Computed values

| crystal | space group | method | remark | result |
|---|---|---|---|---|
| Cs4Na2BiAs | P-6m2 | r2SCAN+rVV10 | - | electron density of states mass 0.17 m_e; effective density of conduction states at 300 K 1.7e+18 per cm³; distance to the next conduction band 1.43 eV; hole mass 3.7 m_e; hole density of states mass 7.7 m_e; effective density of valence states at 300 K 5.4e+20 per cm³ |
| MnCl3 | C2/c | HSE06 | - | calculated least direct gap 2.22 eV |
| BaCo2Sn8 | Cccm | r2SCAN | metallic, and in good metals electrons carry most of the heat | bulk over shear modulus 1.98; longitudinal sound speed 3.62 km/s; transverse sound speed 1.99 km/s; mean sound speed 2.21 km/s; Debye temperature 226 K; minimum lattice thermal conductivity 0.50 W/(m K) |
| Y3Pd2Ga7 | Cmmm | r2SCAN | - | nearest neighbours (Pd–Ga) 2.47 Å; nearest neighbours (Y–Ga) 2.96 Å |
| CaRu2C2 | Fddd | r2SCAN | - | energy of formation -0.13 eV per atom |
| CoMn2Se4 | C2/m | r2SCAN | - | states at the Fermi level 0.37 per eV per atom |
| C12H12Br6N6Re | P-1 | r2SCAN+rVV10 | - | Curie Weiss temperature -7.0 K |
| Co3ZnAl2 | P4/mmm | r2SCAN | - | net moment 0.00 μB per atom |